| formula | case | theory | mean electron mass [electron masses] |
|---|---|---|---|
| clinocervantite (diantimony tetroxide) | +1.6% axial strain in the [001] direction | GGA-PBEsol | 0.79 |